Simulation summary

| Compound | Case | Functional | Remark | Result |
|---|---|---|---|---|
| Al(CH3)Cp adsorbed on Al-terminated RuAl(100) | - | rev-vdW-DF2 | - | net Bader charge of the adsorbate -1.08 e; work-function difference between the surface with and without the adsorbate, one adsorbate per 1.07 nm² 0.06 eV; ω_max of the adsorbate (harmonic) 3072 cm⁻¹ |
| Sc(CH₃CH(CH₂)CH₃)Cl₂ adsorbed on a (111)-oriented Al₃Sc substrate with a mixed Al/Sc terminating layer | - | rev-vdW-DF2 | - | net Bader charge of the adsorbate -0.53 e; work-function difference between the surface with and without the adsorbate, one adsorbate per 1.16 nm² -0.21 eV; ω_max of the adsorbate (harmonic) 3014 cm⁻¹ |
| Hf(N(CH₃)₂)3 adspecies on the (100) surface of Hf/N-terminated HfN | - | rev-vdW-DF2 | the program warned about an electronic state | net Bader charge of the adsorbate -0.53 e; work-function difference between the surface with and without the adsorbate, one adsorbate per 1.54 nm² 0.10 eV; ω_max of the adsorbate (harmonic) 2995 cm⁻¹ |
| Mo(NH)F₅ on Mo/N-terminated β-Mo₂N(001) | - | rev-vdW-DF2 | - | net Bader charge of the adsorbate -1.61 e; work-function difference between the surface with and without the adsorbate, one adsorbate per 1.08 nm² 1.24 eV; ω_max of the adsorbate (harmonic) 3309 cm⁻¹ |
| GaCl3 adsorbed on bare Co(0001) | coverage 1.19 per nm², intact | r2SCAN+rVV10 | at best metastable, as a reacted form is lower in r2SCAN+rVV10 | net Bader charge of the adsorbate -0.52 e; adsorbate-induced work-function shift, Δφ 0.28 eV; unsigned net spin moment of the adsorbate by Hirshfeld population analysis 0.07 μB |
| CNC(CH3)NCHO adsorbed on Ir(111) | - | rev-vdW-DF2 | - | net Bader charge of the adsorbate -0.62 e; work-function difference between the surface with and without the adsorbate, one adsorbate per 1.03 nm² -1.31 eV; ω_max of the adsorbate (harmonic) 3069 cm⁻¹ |
| SiF₂ on F-terminated monoclinic HfO₂(1̄11), 18.3 F per nm² | coverage 0.76 per nm², intact | r2SCAN+rVV10 | the surface is metastable, as it has a lower form; a bond of the surface opens | net Bader charge of the adsorbate 0.08 e; shift in the local vacuum level above the surface upon adsorption 0.09 eV |
| CH₃CH₂C(O)CHCHC on Rh(211) | - | rev-vdW-DF2 | - | net Bader charge of the adsorbate -0.71 e; work-function difference between the surface with and without the adsorbate, one adsorbate per 1.07 nm² -0.48 eV; ω_max of the adsorbate (harmonic) 3068 cm⁻¹ |
| surface-bound CCCC on silicon-terminated TaSi₂(101̄2) | - | rev-vdW-DF2 | - | net Bader charge of the adsorbate -4.44 e; work-function difference between the surface with and without the adsorbate, one adsorbate per 1.53 nm² -0.01 eV; ω_max of the adsorbate (harmonic) 1176 cm⁻¹ |
| TaNBr₂(ads) on nitrogen-terminated ε-TaN(101̄1) | - | rev-vdW-DF2 | - | net Bader charge of the adsorbate -0.96 e; work-function difference between the surface with and without the adsorbate, one adsorbate per 1.12 nm² 0.32 eV; ω_max of the adsorbate (harmonic) 723 cm⁻¹ |
| cyclo[CH₂CH₂CH₂CHCHCH]* on Ru(101̄1) | - | rev-vdW-DF2 | - | net Bader charge of the adsorbate -0.27 e; work-function difference between the surface with and without the adsorbate, one adsorbate per 0.93 nm² -1.30 eV; ω_max of the adsorbate (harmonic) 2994 cm⁻¹ |
| BF₃ adsorption on the pristine TiN(111) slab with Ti termination | coverage 1.08 per nm², intact | r2SCAN+rVV10 | the slab's magnetism is unchecked; the slab's magnetism is probably much exaggerated | net Bader charge of the adsorbate -1.25 e; adsorbate-induced work-function shift, Δφ -0.03 eV; unsigned net spin moment of the adsorbate by Hirshfeld population analysis 0.19 μB |
| CH₃CH₂CH₂C* on Al/Ni-terminated NiAl(110) | - | rev-vdW-DF2 | - | net Bader charge of the adsorbate -1.30 e; work-function difference between the surface with and without the adsorbate, one adsorbate per 0.94 nm² -0.38 eV; ω_max of the adsorbate (harmonic) 3011 cm⁻¹ |
| SF₆ adsorbed on Si(111)-(1×1)-H with monolayer H termination of the top Si atoms | coverage 0.87 per nm², intact | r2SCAN+rVV10 | - | net Bader charge of the adsorbate -0.03 e; shift in the local vacuum level above the surface upon adsorption -0.03 eV |
| HfI₄ on OH-terminated 4H-SiC(0001), all top-layer Si dangling bonds capped by OH | coverage 1.02 per nm², intact | r2SCAN+rVV10 | an idealized termination | net Bader charge of the adsorbate 0.11 e; shift in the local vacuum level above the surface upon adsorption 1.86 eV |
| CHCHCHCC on Ni-terminated δ-Ni₂Si(100), axes b < a < c | - | rev-vdW-DF2 | - | net Bader charge of the adsorbate -1.89 e; work-function difference between the surface with and without the adsorbate, one adsorbate per 1.05 nm² -0.43 eV; ω_max of the adsorbate (harmonic) 3084 cm⁻¹ |